First-principles data

Within PBEsol on HSE06 geometries, a magnesium–scandium defect pair (Mg_Si–Sc_Si) in 4H-silicon carbide (space group P63mc, #186) (4H polytype, charge 0, spin 3/2, on the hexagonal site of Si and the quasi-cubic site of Si, about Cs symmetry, nucleus: C with 3 Si at 1.88 to 1.89 Å and 1 Mg at 2.12 Å, 3.55 Å from the atom with the most spin) (remark: the ground state is unsure) is found to have an isotropic ¹³C hyperfine coupling a of 8.93 MHz, an axial ¹³C hyperfine coupling b (A∥ = a + 2b) of 10.3 MHz and a net spin on the atom (in its Voronoi cell) of 0.360 electrons.